Simulation summary

r²SCAN+rVV10 predicts that an MFM capacitor at 0 V (ferroelectric: tetragonal P4mm PbZr0.5Ti0.5O3 (001), both electrodes: Au (001)) (16 cation planes thick, ending in (Zr,Ti)O2 below and PbO above, ordered alloy, fcc Au strained to fit the film, abrupt single-domain model, polarized toward the top interface, planes counted from the interface that the polarization points away from) (remark: not checked against measurements) has a mean Bader charge per cation in cation plane 1 of 2.41 e, a mean Bader charge per cation in cation plane 2 of 1.41 e, a mean Bader charge per cation in cation plane 3 of 2.47 e, a mean Bader charge per cation in cation plane 4 of 1.40 e, a mean Bader charge per cation in cation plane 5 of 2.47 e and a mean Bader charge per cation in cation plane 6 of 1.40 e.

B3LYP-D4/C-PCM gives Si–O bond cleavage in SiF3-OSiH3 (a cluster model of SiO2) by HF in aqueous solution (associative pathway, 2 additional explicit waters, etchant concentration 1 mol/L) (remark: this method missed its lab check) a Gibbs energy change at 25 °C on going from the structure at the foot of the ωB97M-V barrier to the one at its top of 53.5 kJ/mol.

r²SCAN+rVV10 gives the reaction AsH2C(CH3)3(g) + Cl* → AsHC(CH3)3* + HCl(g) (exchange with a surface group; the molecule's H atom bonds to the surface group's Cl atom, and the rest of the molecule stays on the surface) at a surface Ga atom on otherwise clean GaAs(001)-c(4×4)α (a neighbouring As bears H, the dimer is the middle one of its block, 1.28 nm² cell) (remark: not checked against measurements) a reactant adsorption energy (negative if bound) of -1.11 eV and an E(separated products) − E(separated reactants) of 0.29 eV.

HSE06-D3(BJ)//r²SCAN+rVV10 predicts that the reaction Mg(dmae)2* → Mg vacancy + Mg(dmae)2(g) (dmae = 2-dimethylaminoethoxide) at a top Mg atom (originally bonded to 5 F) on (110)-oriented MgF2 surface (1.58 nm^2 surface supercell) (remark: not checked against measurements; a state may be metastable) has an energy cost of releasing the etch product from the surface into the gas phase of 6.26 eV.

r²SCAN+rVV10 predicts that the W_5 cluster on α-cristobalite SiO2(101) (4.9 Si-H/nm²) (remark: this method missed its lab check; reactions weren't searched for, so a lower one may exist) has an energy of the surface-bond-breaking configuration relative to the lowest-energy intact configuration of -3.45 eV.

DD-PBE0 on HSE06 geometries gives O-site S neighboring Hf-site W in m-HfO2 (charge 0, spin 1, on the O site with 3 Hf at a mean 2.08 Å, about C1 symmetry, nucleus: Hf with 7 O at 2.04 to 2.23 Å, 3.49 Å from the atom with the most spin) a Voronoi spin population of the atom of 0.003 electrons.

PBEsol predicts that a triangle-shaped iridium nanoisland containing 10 atoms on the (111) terrace of Ir in Fm-3m (one monolayer in height, in registry with no stacking fault, not reconstructed, 6×6 periodic cell, perimeter of type B steps (triangular microfacets)) has a work function Φ of 5.13 eV.

HSE06 at r²SCAN's lattice predicts that O-site F neighboring Si-site P in O4SiZr in I41/amd (Cs-symmetric defect, net charge 0) has a mean P–O distance (defect P to 3 O neighbours) of 1.580 Å and a length of the shortest F–Zr bond at the defect center of 2.073 Å.

rev-vdW-DF2 predicts that the dissociation of adsorbed CF into C and F adatoms on Ru(0001) with 3.9 preadsorbed C atoms per nm² (cell cross-section 1.02 nm^2) (remark: this method missed its lab check on clean surfaces' barriers; the layer rearranges into a higher form than its reference, and a lower one may exist; the search may have missed a lower arrangement of the layer) has an Ea from the adsorbed reactant of 1.34 eV, a reverse activation energy relative to the separately adsorbed products of 1.02 eV and a transition-state destabilisation relative to the clean surface, both energies referenced to the gas (positive = less stable) of 0.85 eV.

r²SCAN+rVV10 on r²SCAN geometries predicts that one impact of a neutral 25 eV F atom on freestanding 1L h-BN (incident along the normal, on a line that passes 0.71 Å from B at the top and 0.73 Å from N at the top, slab at 0 K, at the moment of the greatest force on the projectile) (remark: not checked against measurements; one trajectory, not a mean) has a potential energy relative to the slab at rest and the projectile at infinity of 11.90 eV.

DD-PBE0 predicts that O interstitial in amorphous In-Ga-Zn-O (In:Ga:Zn = 3:2:1) (at a site where it rests at charge 0 as a peroxide ion, with O bonded to Ga at 1.89 Å, Ga at 2.06 Å, and O bonded to Ga at 2.08 Å, In at 2.15 Å, In at 2.34 Å) (remark: a learned potential made the glass; not checked against measurements, and a related check on crystals missed; a single hole may be bound too weakly; one site in one model) has a (2-/-) defect level below the bottom of the conduction band of 1.70 eV and a (2-/-) defect level above the top of the valence band of 1.70 eV.

rev-vdW-DF2 gives the reaction Al(CH3)3F* → Al(CH3)2F* + CH3* on Pt(111) (remark: this method puts whole depositions too far uphill; a bond is so stretched that an adsorbate may be little more than its pieces) a reaction energy with each species adsorbed separately of -0.65 eV.

r²SCAN+rVV10 gives antipolar orthorhombic (Pbca) Hf0.5Zr0.5O2 with Sc on 3.12% of the cation sites and H on 1.56% of the anion sites (stress-free, one quasi-random Zr16Hf15ScO63H cell) a volume per cation of 33.24 Å³.

a mean-field microkinetic model on optB88-vdW//rev-vdW-DF2 (worse than guessing on published processes) gives thermal ALD of TiSi2 on Si-terminated C49-TiSi2(021) (axes a < c < b) from Ti(CH3)Cl3, then SiH3N(CH3)2 (doses: 10 Pa for 2 s then 100 Pa for 10 s, with 5 s purges) (remark: this model missed its lab check; the model has no sink for the precursor's carbon, so any that stays limits growth; no growth of TiSi2, with solid C favoured; that may be false, as this functional puts deposition too far uphill) a net Si growth per cycle at 100 °C of 0.00 atoms/nm², a net Ti growth per cycle at 100 °C of 0.00 atoms/nm², a net Si growth per cycle at 200 °C of 0.00 atoms/nm², a net Ti growth per cycle at 200 °C of 0.00 atoms/nm², a net Si growth per cycle at 300 °C of 0.00 atoms/nm² and a net Ti growth per cycle at 300 °C of 0.00 atoms/nm².

DD-PBE0 on HSE06 geometries predicts that Al-site Hf neighboring O-site N in α-Al2O3 (charge -1, spin 1/2, about C1 symmetry, nucleus: Al with 6 O at 1.81 to 1.99 Å, 3.58 Å from the atom with the most spin) (remark: the isotropic part lacks core polarization) has an isotropic ²⁷Al HFCC of 16.7 MHz and a b(²⁷Al) = (A∥ − A_iso)/2 of 0.78 MHz.

LAK on r²SCAN geometries gives an O atom (bonded to 2 In and 1 Ga at 1.89 to 2.12 Å) in amorphous In-Ga-Zn oxide (In:Ga:Zn = 10:1:1) (defect-free, quenched sample 7) (remark: such values missed their lab check; a learned potential made the glass) an oxygen-17 quadrupolar coupling C_Q of 3.77 MHz.

ωB97M-V/C-PCM//B3LYP-D4 with no outer waters and a literature proton hydration energy predicts that the aqueous-phase conversion of [Hg(C2H3O2)(H2O)3]⁺ to [Hg(C2H3O2)(OH)(H2O)2] with release of H⁺ (ligand, in any protonation state: acetate) (remark: the same calculation in ωB97M-V/SMD missed its lab check) has a −log Ka at 25 °C of -5.0.

RPBE at r²SCAN's lattice predicts that Te-site P neighboring a Cd vacancy in sphalerite-type CdTe (charge -2, C3v symmetry, local vibrational mode: the highest of 2, 2-fold degenerate) has a harmonic vibrational frequency (64-site supercell, single k-point) of 298 cm-1.

r²SCAN+rVV10//rev-vdW-DF2 gives the dissociation step *Al(CH3)3 → *Al(CH3)2 + *CH3 on Br/Mo(321) with 6.3 Br atoms per nm² already on the surface (cell cross-section 1.11 nm^2) (remark: the same calculation in rev-vdW-DF2 missed its lab check on clean surfaces' barriers; an adsorbed state may be short-lived) an Ea from the adsorbed reactant of 0.23 eV.

PBE0-D3(BJ)//ωB97X-D3(BJ) gives the gas-phase silylation reaction IrCl(CO)3 + SiHCl3 → Ir(SiCl3)(CO)3 + HCl (remark: not checked against measurements) a H(products) − H(reactants) at 298 K of 11.1 kJ/mol.

B2GP-PLYP-D3(BJ)//ωB97X-D3(BJ) gives the gas-phase dissociative electron attachment e⁻ + MoO2(NH2)(iPr-amd) → MoO(NH2)(iPr-amd) + O⁻ (iPr-amd: N,N'-diisopropylacetamidinato) (remark: not checked against measurements) a thermodynamic threshold energy at 0 K of 4.70 eV.

PBEsol gives the band of the symmetric Hf-O stretch of O bonded to Hf and Zr (mixed with the Zr-O stretch of O bonded to Hf and Zr; antisymmetric Zr-O stretch of O bonded to Hf and three Zr; one mode per cell) at the reacting site after the step O-H* + O-HfCl3* → (O)2HfCl2* + HCl (earlier: HfCl4 binds at O-H and loses Cl as HCl) on hydroxylated m-ZrO2(-111) with 4.5 bridging OH/nm² (supercell cross-section 1.3 nm²) (remark: not checked against measurements; the product may have lower forms) a surface-normal component of the infrared intensity per cell of 1.7 km/mol.

HSE06 gives Si on C's site near the interface of nitrided SiO2 on the polar faces of 4H-SiC (5.8 Å into the 4H-SiC from interface 2, the C face, (000-1), of 4H-SiC against nitrided SiO2, at a site bonded to 4 Si) (remark: one site in one model; this method missed its lab check) a U_eff = E(q+1) + E(q−1) − 2E(q) at q = +1 of 0.56 eV.

r²SCAN+rVV10 predicts that CoCp(CO)2 adsorbed on Si(111), with one CH3 on each top Si atom (adsorbed as the whole molecule, 0.87 per square nanometre) (remark: not checked against measurements) has an adsorption energy, defined as E(adsorbate/surface) − E(surface) − E(free adsorbate) of -0.44 eV.

RPBE on r²SCAN geometries predicts that B-site Si in B2Nb in P6/mmm (remark: not checked against measurements) has a Si impurity formation energy, referenced to bulk Si and bulk B of 3.08 eV.

HSE06 on r²SCAN+rVV10 geometries gives Al0.75Sc0.25N (wurtzite), Mg content 8.33% and Zr content 8.33% of cation sites (cell relaxed to zero stress, single Al28Sc12Zr4Mg4N48 SQS, all units switched together via the layered hexagonal phase) (remark: not checked against measurements) an energy barrier for polarization reversal of 51.9 meV per formula unit.

PBEsol on rescaled r²SCAN geometries gives an extra He atom in amorphous Ta2N (mean over cells, without zero-point energy) (remark: not checked against measurements; a cell of the glass isn't fully settled; a most stable site has a host atom moved to another place, and a lower one may have been missed; a learned potential made the glass) a ΔE_sol,min per atom (He gas reference) of 1.32 eV.

RPBE-D3//r²SCAN+rVV10 gives pyridine adsorbed on bare 4H-SiC(11-20) (coverage 0.93 per nm², intact) (remark: the same calculation in r2SCAN+rVV10 missed its lab check) an adsorption energy, defined as E(adsorbate/surface) − E(surface) − E(free adsorbate) of -3.21 eV.

CCSD(T) with measured sublimation enthalpies predicts that the reaction Rh(MeCp)(chd)(g) + 12 HCOOH(g) → Rh(s) + 24 CO(g) + 39/2 H2(g) (chd: 1,3-cyclohexadiene) has a reaction enthalpy at 298 K of 16.90 eV.

HISS predicts that an O vacancy with added F near the interface of amorphous HfO2 on amorphous SiO2 (2.0 Å into the amorphous HfO2 from interface 1) (remark: one site in one model; the defect moves or rebonds away from this site; a lower structure may be missing; not checked against measurements) has a ΔE_pass relative to F2 molecules, EF at mid-gap of a-HfO2 (negative = exothermic) of -4.84 eV and a passivation reaction energy at the midgap Fermi level of amorphous HfO2, HF consumed and 1/2 H2 formed (negative if exothermic) of -1.80 eV.

rev-vdW-DF2 on r²SCAN+rVV10 geometries predicts that one NO molecule in vitreous TiSi2O6 (deepest energy well in a single cell, centered 2.92 Å from the closest atom of the undisturbed matrix, with a closest contact of 2.69 Å between N and O) (remark: not checked against measurements; a learned potential made the glass; the search can miss sites where the gas takes an electron or reacts) has a ΔE_sol (free gas → dissolved state, negative if exothermic) of -0.34 eV.

HSE06-D3//r²SCAN+rVV10 predicts that SiH2Cl2 adsorbed on amorphous Ta2O5 with 4.7 OH per nm² (coverage 0.79 per nm², intact) (remark: not checked against measurements; one small patch, and a learned potential made the glass; the surface is metastable, as it has a lower form; at best metastable, as a reacted form is lower in r2SCAN+rVV10) has an adsorption energy, defined as E(adsorbate/surface) − E(surface) − E(free adsorbate) of -1.13 eV.